{"formula": "RbTlRuF₆", "sg": "F4̄3m, cubic", "xc": "DFT (PBEsol)", "spin polarisation near the Fermi level [%]": -100, "largest spin moment on one atom [μB]": 1.503}
{"formula": "VAl₄", "sg": "Im3̄m, cubic", "xc": "DFT (PBEsol)", "spin polarisation near the Fermi level [%]": -79.03, "shear modulus (Hill average) [GPa]": 46.61, "Young's modulus (Hill average) [GPa]": 116.8, "elastic constant C11 [GPa]": 131.2, "elastic constant C12 [GPa]": 52.34, "elastic constant C44 [GPa]": 52.13}
{"formula": "Na₂ScTiSe₄", "sg": "P2/m, monoclinic", "xc": "LAK", "spin polarisation near the Fermi level [%]": 100, "largest spin moment on one atom [μB]": 0.860}
{"formula": "CoPt₇", "sg": "Fm3̄m, cubic", "case": "+2% (001) biaxial strain", "xc": "MS0", "spin polarisation near the Fermi level [%]": -33.89, "largest spin moment on one atom [μB]": 2.319, "energy relative to the unstrained cell [meV/atom]": 10.92, "mean in-plane stress, positive in tension [GPa]": 6.069}
{"formula": "USn3", "sg": "Pm-3m", "xc": "HSE06 hybrid DFT", "remark": "not the ground state; doubtful", "spin polarisation near the Fermi level [%]": 20.77, "shear modulus (Hill average) [GPa]": 27.46, "Young's modulus (Hill average) [GPa]": 71.59, "elastic constant C11 [GPa]": 83.22, "elastic constant C12 [GPa]": 49.47, "elastic constant C44 [GPa]": 38.06}
{"formula": "Fe2Te", "sg": "C2/m", "xc": "DFT (PBEsol)", "spin polarisation near the Fermi level [%]": -30.69, "largest spin moment on one atom [μB]": 2.295}
{"formula": "Yb₂NiPdSb₂", "sg": "P4̄m2, tetragonal", "xc": "DFT (PBEsol)", "spin polarisation near the Fermi level [%]": -63.58, "largest spin moment on one atom [μB]": 0.256, "Poisson's ratio (Hill average)": 0.298, "longitudinal speed of sound in a polycrystal [km/s]": 3.819, "transverse speed of sound in a polycrystal [km/s]": 2.047, "elastic Debye temperature [K]": 243.7}
{"formula": "Eu2Rh2Al8SiGe3", "sg": "I4mm", "case": "at 4 GPa", "xc": "r2SCAN meta-GGA", "remark": "doubtful", "spin polarisation near the Fermi level [%]": 56.78}
{"formula": "VHfS4", "sg": "I-4", "case": "spins ferromagnetic", "xc": "DFT (PBEsol)", "spin polarisation near the Fermi level [%]": 76.49, "largest spin moment on one atom [μB]": 0.870}
{"formula": "DyCu₃B₂", "sg": "P6/mmm, hexagonal", "xc": "r2SCAN meta-GGA", "spin polarisation near the Fermi level [%]": -41.64, "largest spin moment on one atom [μB]": 4.921}
{"formula": "PbOsF₆", "sg": "R3̄m, rhombohedral", "xc": "DFT (PBEsol)", "spin polarisation near the Fermi level [%]": -100, "elastic constant C11 [GPa]": 70.03, "elastic constant C12 [GPa]": 61.26, "elastic constant C13 [GPa]": 47.78, "elastic constant C33 [GPa]": 131.4, "elastic constant C44 [GPa]": 1.78}